{"compound": "HfVO3", "space_group": "#161", "system": "transition: Néel", "method": "HSE06 fit to orders", "mean-field Néel temperature T_N from HSE06 energy mapping [K]": 126, "Curie–Weiss temperature ΘCW from a spin-model fit to HSE06 energies of magnetic orders [K]": -162, "HSE06 spin-wave bandwidth from exchange constants fitted to magnetic orderings [meV]": 22, "spin-wave velocity (HSE06, total-energy mapping) [km s⁻¹]": 8.0}
{"compound": "LaTh3Cr8Si8", "space_group": "#123", "method": "DFT (PBEsol)", "elastic shear modulus [GPa]": 56, "E-modulus [GPa]": 147}
{"compound": "Cu2Fe2WS5", "space_group": "P21/c", "method": "r2SCAN+rVV10", "crystallographic density Dx [g/cm^3]": 5.74, "energy relative to competing phases [meV per atom]": 87, "cohesive energy (E_coh) [eV per atom]": 4.70, "density of states at the Fermi level [per eV per atom]": 0.06}
{"compound": "HfW4C5", "space_group": "R3m", "system": "compare: mixture", "method": "PBEsol against the same mixture relaxed again", "energy above the competing phase assemblage at the GGA-PBEsol level [meV per atom]": 90}